r2SCAN meta-GGA run on Pb2MoO5 in C2/m finished: Pb-projected mean phonon frequency = 80 cm⁻¹, Mo-projected mean phonon frequency = 284 cm⁻¹, O-projected mean phonon frequency = 384 cm⁻¹
r2SCAN meta-GGA run on monoclinic Gd2TiO5 in P21/c finished: Gd-projected mean phonon frequency = 136 cm⁻¹, Ti-projected mean phonon frequency = 378 cm⁻¹, O-projected mean phonon frequency = 405 cm⁻¹
r2SCAN+U run on orthorhombic BaFeSi4O10 in P21212 finished: Ba-projected mean phonon frequency = 90 cm⁻¹, Fe-projected mean phonon frequency = 211 cm⁻¹, Si-projected mean phonon frequency = 603 cm⁻¹, O-projected mean phonon frequency = 504 cm⁻¹
r2SCAN meta-GGA run on cubic Bi12SnO20 in I23 finished: Bi-projected mean phonon frequency = 104 cm⁻¹, Sn-projected mean phonon frequency = 188 cm⁻¹, O-projected mean phonon frequency = 361 cm⁻¹
r2SCAN meta-GGA run on FeCoAs in P-62m finished: phonon band centre = 191 cm⁻¹, Debye temperature from the mean phonon frequency = 367 K, max. phononic bandgap width = 0 cm⁻¹, ZPVE = 35.6 meV/atom, heat capacity per unit mass at constant volume and 298 K = 0.365 J/g·K
r2SCAN meta-GGA run on trigonal Ba3MgSb2O9 in P-3m1 finished: Ba-projected mean phonon frequency = 116 cm⁻¹, Mg-projected mean phonon frequency = 291 cm⁻¹, Sb-projected mean phonon frequency = 237 cm⁻¹, O-projected mean phonon frequency = 391 cm⁻¹
r2SCAN meta-GGA run on orthorhombic Mg2HgS3 in Fdd2 finished: Mg-projected mean phonon frequency = 258 cm⁻¹, Hg-projected mean phonon frequency = 57 cm⁻¹, S-projected mean phonon frequency = 238 cm⁻¹
r2SCAN+rVV10 run on trigonal Bi2Sn2Te5 in P-3m1 finished: phonon band centre = 85 cm⁻¹, Debye temperature from the mean phonon frequency = 163 K, max. phononic bandgap width = 0 cm⁻¹, ZPVE = 15.8 meV/atom, heat capacity per unit mass at constant volume and 298 K = 0.171 J/g·K
r2SCAN+rVV10 run on hexagonal CsYbS2 in P63/mmc finished: phonon band centre = 149 cm⁻¹, Debye temperature from the mean phonon frequency = 285 K, max. phononic bandgap width = 66 cm⁻¹, ZPVE = 27.6 meV/atom, heat capacity per unit mass at constant volume and 298 K = 0.256 J/g·K
r2SCAN meta-GGA run on tetragonal ZrTiN2 in P4/mmm finished: Zr-projected mean phonon frequency = 216 cm⁻¹, Ti-projected mean phonon frequency = 195 cm⁻¹, N-projected mean phonon frequency = 486 cm⁻¹
r2SCAN meta-GGA run on orthorhombic AgMnCrS4 in Imma finished: Ag-projected mean phonon frequency = 96 cm⁻¹, Mn-projected mean phonon frequency = 215 cm⁻¹, Cr-projected mean phonon frequency = 229 cm⁻¹, S-projected mean phonon frequency = 260 cm⁻¹
r2SCAN+U run on MnAlCrO4 spinel in Imma finished: Mn-projected mean phonon frequency = 216 cm⁻¹, Al-projected mean phonon frequency = 410 cm⁻¹, Cr-projected mean phonon frequency = 326 cm⁻¹, O-projected mean phonon frequency = 494 cm⁻¹
r2SCAN+U run on tetragonal MnO2 in I4/m finished: Mn-projected mean phonon frequency = 342 cm⁻¹, O-projected mean phonon frequency = 502 cm⁻¹
r2SCAN meta-GGA run on trigonal CaPdF6 in P-31c finished: Ca-projected mean phonon frequency = 215 cm⁻¹, Pd-projected mean phonon frequency = 279 cm⁻¹, F-projected mean phonon frequency = 312 cm⁻¹
r2SCAN+rVV10 run on triclinic PdAuF6 in P-1 finished: Pd-projected mean phonon frequency = 267 cm⁻¹, Au-projected mean phonon frequency = 110 cm⁻¹, F-projected mean phonon frequency = 306 cm⁻¹
r2SCAN+rVV10 run on orthorhombic GaRhSe3 in Pnma finished: Ga-projected mean phonon frequency = 180 cm⁻¹, Rh-projected mean phonon frequency = 192 cm⁻¹, Se-projected mean phonon frequency = 169 cm⁻¹